Simulation summary

Within transition-state theory on r2SCAN+rVV10, the reaction O-H* + HfCl4 → O-HfCl3* + HCl at a full inhibitor layer of butanethiol (bound by BuSH + OH* → C4H9S* + H2O; 5.5 per nm²), less one molecule per cell, on (0001)-oriented wurtzite ZnO with a hydroxyl-terminated surface carrying 5.6 bridged OH groups/nm² (1.44 nm² slab cell, gas phase at 10 Pa) (remark: not checked against measurements; from a constrained structure, not a true saddle; the polar slab has an unscreened field; the top may be a constrained point on the way into the layer; with estimated vibrations) is found to have an Arrhenius activation energy for reaction from the adsorbed state (250 °C) of 0.70 eV, a log10 of the frequency factor for reaction of the adsorbed molecule in s⁻¹ at 250 °C of 13.1, a log10(k/s⁻¹) from the adsorbed state at 250 °C of 6.4 and a log10 of the reactive sticking coefficient at 250 °C of -3.7.
The reaction Ru(C5H5)(CO)2* + H2 → RuH(C5H5)(CO)2* + H* (with that H on an atom that held the fragment, and then RuC7H6O2 leaves to the gas) on amorphous WO3 with 4.1 OH per nm² (a model of tungsten's native oxide), carrying the product of O-H* + RuCpEt(CO)2 → O-Ru(C5H5)(CO)2* + C2H6 (1.46 nm² cell, gas at 10 Pa) was studied in transition-state theory on ωB97M-V//r2SCAN+rVV10 (remark: not checked against measurements; one patch of a glass that a learned potential made; the precursor's own reaction is doubtful), where its Arrhenius activation energy for reaction from the adsorbed state (250 °C) equals 1.10 eV, its log10(k/s⁻¹) from the adsorbed state at 250 °C equals 1.8, its log10 of the reverse rate constant in s⁻¹ at 250 °C equals 3.3, its Arrhenius activation energy for product desorption into the gas phase at 250 °C equals 0.84 eV, its common logarithm of k_des in s⁻¹ for the volatile product at 250 °C equals 9.9 and its log10 of the reactive sticking coefficient at 250 °C equals -11.5.
The reaction Y(MeCp)3 → C18H20Y* + H* (by C-H scission; Y(MeCp)3 = tris(methylcyclopentadienyl)yttrium) at a full inhibitor layer of (dimethylamino)trimethylsilane (bound by SiMe3(NMe2) → SiC5H14N* + ½ H2; 2.0 per nm²) on bare W(110) surface (1.48 nm² slab cell, gas phase at 10 Pa) was studied in transition-state theory on r2SCAN+rVV10 (remark: not checked against measurements; the inhibitors move aside, over an unknown barrier; with estimated vibrations), where its Arrhenius activation energy for reaction from the adsorbed state (250 °C) equals 1.26 eV, its log10 of the frequency factor for reaction of the adsorbed molecule in s⁻¹ at 250 °C equals 13.1, its log10(k/s⁻¹) from the adsorbed state at 250 °C equals 1.0, its log10 of the reverse rate constant in s⁻¹ at 250 °C equals 5.6 and its log10 of the reactive sticking coefficient at 250 °C equals -9.7.
The reaction [C6H6N]* + MoO2Cl2 → Cl* + [C6H6N]MoO2Cl at a full inhibitor layer of aniline (bound by aniline + OH* → C6H6N* + H2O; 3.6 per nm²), less one molecule per cell, on wurtzite-type CoO(0001) surface with a bridging OH coverage of 5.7 nm⁻² (model of the native oxide of Co) (1.40 nm² slab cell, gas phase at 10 Pa) was studied in transition-state theory on optB88-vdW//r2SCAN+rVV10 (remark: not checked against measurements; an unconfirmed saddle; this method nearly closes the oxide's gap; with estimated vibrations), where its Arrhenius activation energy for reaction from the adsorbed state (400 °C) equals 0.55 eV, its log10(k/s⁻¹) from the adsorbed state at 400 °C equals 9.1, its log10 of the reverse rate constant in s⁻¹ at 400 °C equals 11.3 and its log10 of the reactive sticking coefficient at 400 °C equals 0.0.
The reaction Ru(tmm)(CO)3 → Ru(tmm)(CO)2* + CO* (Ru(tmm)(CO)3 = tricarbonyl(trimethylenemethane)ruthenium) at a full inhibitor layer of p-toluidine (bound by toluidine → C7H8N* + ½ H2; 4.0 per nm²) on bare Cu(111) surface (1.48 nm² slab cell, gas phase at 10 Pa) was studied in transition-state theory on r2SCAN+rVV10 (remark: not checked against measurements; a surface atom is drawn up, over an unknown barrier; an unconfirmed saddle; the inhibitors move aside, over an unknown barrier; with estimated vibrations), where its Arrhenius activation energy for reaction from the adsorbed state (250 °C) equals 2.04 eV, its log10 of the frequency factor for reaction of the adsorbed molecule in s⁻¹ at 250 °C equals 12.6, its log10(k/s⁻¹) from the adsorbed state at 250 °C equals -7.0, its log10 of the reverse rate constant in s⁻¹ at 250 °C equals 8.1 and its base-10 logarithm of the per-site forward rate in s⁻¹ at 250 °C, assuming no reverse reaction equals -17.4.
Within transition-state theory on optB88-vdW//r2SCAN+rVV10, the reaction Mo(PhEt)2 → Mo(PhEt)* + PhEt (Mo(PhEt)2 = bis(ethylbenzene)molybdenum) on OH-functionalized 4H-SiC(0001) with one group on each top-layer Si atom (0.98 nm² slab cell, gas phase at 10 Pa) (remark: r2SCAN+rVV10 missed its lab check on sticking probabilities; a lower path may exist; an electron probably moves on adsorption; crowded by its periodic images; on the hexagonally stacked one of this polytype's two terraces; the path was followed in a higher electronic state; the saddle covers only part of the step; the saddle may be that of another motion) is found to have an Arrhenius activation energy for reaction from the adsorbed state (250 °C) of 2.23 eV and a log10(k/s⁻¹) from the adsorbed state at 250 °C of -8.1.
The reaction C4H7O2* + H2O → nPrCOOH + OH* at a full inhibitor layer of butanoic acid (bound by nPrCOOH + NH2* → C4H7O2* + NH3; 4.3 per nm²) on amorphous Si3N4 with 4.3 NH2 and 4.3 NH per nm² (1.16 nm² cell, gas at 10 Pa) was studied in transition-state theory on rev-vdW-DF2//r2SCAN+rVV10 (remark: r2SCAN+rVV10 missed its lab check on layers' densities and losses; a higher saddle may lie on the way; a lower path may exist; an unconfirmed saddle; its edge-sharing tetrahedra may be unusually reactive; one patch of a glass that a learned potential made; the slab has a lower form; with estimated vibrations), where its Arrhenius activation energy for reaction from the adsorbed state (250 °C) equals 0.92 eV, its log10(k/s⁻¹) from the adsorbed state at 250 °C equals 5.8, its log10 of the reverse rate constant in s⁻¹ at 250 °C equals 7.2 and its log10 of the reactive sticking coefficient at 250 °C equals -5.3.
The reaction Ru(acac)3 → Ru(acac)2* + acac* (Ru(acac)3 = tris(acetylacetonato)ruthenium) at a full inhibitor layer of (dimethylamino)trimethylsilane (bound by SiMe3(NMe2) → SiC5H14N* + ½ H2; 1.9 per nm²), less one molecule per cell, on bare Ru(0001) (1.57 nm² cell, gas at 10 Pa) was studied in transition-state theory on r2SCAN+rVV10 (remark: not checked against measurements; with estimated vibrations), where its Arrhenius activation energy for reaction from the adsorbed state (250 °C) equals 0.54 eV, its log10 of the frequency factor for reaction of the adsorbed molecule in s⁻¹ at 250 °C equals 13.1, its log10(k/s⁻¹) from the adsorbed state at 250 °C equals 7.9, its log10 of the reverse rate constant in s⁻¹ at 250 °C equals -0.5 and its base-10 logarithm of the per-site forward rate in s⁻¹ at 250 °C, assuming no reverse reaction equals 2.8.
Within transition-state theory on ωB97M-V//r2SCAN+rVV10, the reaction [C2H5S2]* + HfCl4 → Cl* + [C2H5S2]HfCl3 at a full inhibitor layer of 1,2-ethanedithiol (bound by ethanedithiol + OH* → C2H5S2* + H2O; 3.3 per nm²) on a-HfO2 with an OH site density of 6.7 sites/nm² (1.19 nm² slab cell, gas phase at 10 Pa) (remark: not checked against measurements; an unconfirmed saddle; one patch of a glass that a learned potential made; with estimated vibrations) is found to have an Arrhenius activation energy for reaction from the adsorbed state (250 °C) of 0.52 eV, a log10(k/s⁻¹) from the adsorbed state at 250 °C of 8.1, a log10 of the reverse rate constant in s⁻¹ at 250 °C of 6.5 and a log10 of the reactive sticking coefficient at 250 °C of 0.0.
The reaction Ge2H6 → GeH2(GeH3)* + H* on pristine Ge(100) with tilted dimers in a p(2×2) arrangement (1.28 nm² slab cell, gas phase at 10 Pa) was studied in transition-state theory on rev-vdW-DF2//r2SCAN+rVV10 (remark: this method missed its lab check on sticking probabilities; a lower path may exist), where its Arrhenius activation energy for reaction from the adsorbed state (250 °C) equals 0.41 eV, its log10(k/s⁻¹) from the adsorbed state at 250 °C equals 7.8, its log10 of the reverse rate constant in s⁻¹ at 250 °C equals 0.1 and its base-10 logarithm of the per-site forward rate in s⁻¹ at 250 °C, assuming no reverse reaction equals 0.1.
The reaction O-H* + HfCl4 → O-HfCl3* + HCl at a full inhibitor layer of (dimethylamino)dimethyl(3,3,3-trifluoropropyl)silane (bound by SiMe2(C2H4CF3)(NMe2) + H* → SiC5H10F3* + C2H7N; 2.1 per nm²), less one molecule per cell, on a-SiO2 with an OH site density of 4.1 sites/nm² (1.45 nm² slab cell, gas phase at 10 Pa) was studied in transition-state theory on HSE06-D3(BJ)//r2SCAN+rVV10 (remark: not checked against measurements; one patch of a glass that a learned potential made; the slab has a lower form; with estimated vibrations), where its Arrhenius activation energy for reaction from the adsorbed state (250 °C) equals 0.61 eV, its log10(k/s⁻¹) from the adsorbed state at 250 °C equals 7.2, its log10 of the reverse rate constant in s⁻¹ at 250 °C equals 9.7, its Arrhenius activation energy for product desorption into the gas phase at 250 °C equals 0.31 eV, its common logarithm of k_des in s⁻¹ for the volatile product at 250 °C equals 12.6 and its log10 of the reactive sticking coefficient at 250 °C equals -1.0.
The reaction [C4H9S]* + Mo(CO)6 → [C4H9S]Mo(CO)5* + CO at a full inhibitor layer of butanethiol (bound by BuSH → C4H9S* + ½ H2; 5.6 per nm²) on clean (100)-oriented TiN surface (1.78 nm² slab cell, gas phase at 10 Pa) was studied in transition-state theory on rev-vdW-DF2//r2SCAN+rVV10 (remark: not checked against measurements; from a constrained structure, not a true saddle; its electronic state is in doubt; the reference layer relaxed to a lower form; with estimated vibrations), where its Arrhenius activation energy for reaction from the adsorbed state (250 °C) equals 5.36 eV and its log10(k/s⁻¹) from the adsorbed state at 250 °C equals -41.0.
Within transition-state theory on rev-vdW-DF2//r2SCAN+rVV10, the reaction Ru(EtCp)2 → C14H17Ru* + H* (by C-H scission; Ru(EtCp)2 = bis(ethylcyclopentadienyl)ruthenium) at a full inhibitor layer of acetic acid (bound by AcOH + OH* → C2H3O2* + H2O; 3.8 per nm²), less one molecule per cell, on model Ru native oxide: disordered RuO2 overlayer on Ru(0001), 3.8 OH per nm² (1.57 nm² slab cell, gas phase at 10 Pa) (remark: not checked against measurements; from a constrained structure, not a true saddle; its electronic state is in doubt; one patch of a glass that a learned potential made; the reference layer relaxed to a lower form; with estimated vibrations) is found to have an Arrhenius activation energy for reaction from the adsorbed state (250 °C) of 1.65 eV, a log10(k/s⁻¹) from the adsorbed state at 250 °C of -2.4, a log10 of the reverse rate constant in s⁻¹ at 250 °C of 6.9 and a base-10 logarithm of the per-site forward rate in s⁻¹ at 250 °C, assuming no reverse reaction of -10.1.
Within transition-state theory on r2SCAN+rVV10, the reaction Ru(EtCp)2 → C14H17Ru* + H* (by C-H scission, on the surface's metal atoms; Ru(EtCp)2 = bis(ethylcyclopentadienyl)ruthenium) at a full inhibitor layer of aniline (bound by aniline → C6H6N* + ½ H2; 3.9 per nm²) on Mo(110), with half a layer of O in threefold hollows (2×1) (1.82 nm² cell, gas at 10 Pa) (remark: not checked against measurements; with estimated vibrations) is found to have an Arrhenius activation energy for reaction from the adsorbed state (250 °C) of 3.01 eV, a log10 of the frequency factor for reaction of the adsorbed molecule in s⁻¹ at 250 °C of 13.5, a log10(k/s⁻¹) from the adsorbed state at 250 °C of -15.5, a log10 of the reverse rate constant in s⁻¹ at 250 °C of 8.4 and a log10 of the reactive sticking coefficient at 250 °C of -28.0.
The reaction MoOF3* + H2 → MoHOF2* + HF on Cu2O(100) with a bridging-OH density of 5.6 nm⁻² (copper native-oxide model), holding the O-MoOF3* left when MoOF4 reacts with O-H* and releases HF (1.43 nm² slab cell, gas phase at 10 Pa) was studied in transition-state theory on rev-vdW-DF2//r2SCAN+rVV10 (remark: not checked against measurements; the precursor's own reaction is doubtful), where its Arrhenius activation energy for reaction from the adsorbed state (250 °C) equals 1.07 eV, its log10(k/s⁻¹) from the adsorbed state at 250 °C equals -0.2, its log10 of the reverse rate constant in s⁻¹ at 250 °C equals 11.6, its Arrhenius activation energy for product desorption into the gas phase at 250 °C equals 0.38 eV, its common logarithm of k_des in s⁻¹ for the volatile product at 250 °C equals 11.6 and its log10 of the reactive sticking coefficient at 250 °C equals -13.3.
Within transition-state theory on rev-vdW-DF2//r2SCAN+rVV10, the reaction MoH(C5H5)2* + H2 → MoH2(C5H5)2* + H* (with that H on an atom that held the fragment, and then MoC10H12 leaves to the gas) on product state of O-H* + MoCp2H2 → O-MoH(C5H5)2* + H2 on a-TiO2 at 4.1 OH nm⁻² (1.46 nm² slab cell, gas phase at 10 Pa) (remark: not checked against measurements; an approximate top, which may be no true saddle; one patch of a glass that a learned potential made; with estimated vibrations) is found to have an Arrhenius activation energy for reaction from the adsorbed state (250 °C) of 0.75 eV, a log10(k/s⁻¹) from the adsorbed state at 250 °C of 4.1, a log10 of the reverse rate constant in s⁻¹ at 250 °C of 1.9 and a log10 of the reactive sticking coefficient at 250 °C of -8.2.